Calculations on the aqueous cleavage of the Si-N bond of Si(OH)2F-NHSiH3 (a cluster model of silicon nitride) by acid hydrolysis with H3O⁺ (3 further explicit waters, etchant at 1 mol/L, associative path) with ωB97M-V/SMD//B3LYP-D4 (remark: this method missed its lab check; ωB97M-V's Si-N barriers are far below those from measured etch rates) yield a gas-phase electronic part of the Gibbs energy barrier at 25 °C of -100.7 kJ/mol, a continuum solvation part of the Gibbs energy barrier at 25 °C of 71.0 kJ/mol, a zero-point part of the Gibbs energy barrier at 25 °C of 18.5 kJ/mol, a thermal enthalpy part of the Gibbs energy barrier at 25 °C of -4.7 kJ/mol and an entropic (-TΔS) part of the Gibbs energy barrier at 25 °C of 62.7 kJ/mol. Calculations on an O vacancy (charge +1; the missing O was bonded to 2 In, 1 Ga and 1 Zn; nearest metals In at 2.4 Å, In at 2.4 Å, Zn at 2.5 Å, Ga at 2.7 Å and Ga at 3.2 Å) in amorphous In-Ga-Zn oxide (In:Ga:Zn = 2:1:3) with LAK on r2SCAN geometries (remark: not checked against measurements; a learned potential made the glass; it may ionize in a larger cell; this form is never the stable one in HSE06) yield a standard deviation of the whole ESR pattern from In, Ga and H hyperfine splittings of 168.1 mT, a standard deviation of the whole ESR pattern from In, Ga and H hyperfine splittings (without the nucleus that adds most) of 38.3 mT and a participation ratio of the spin (as a share of a cell of about 160 atoms) of 0.062.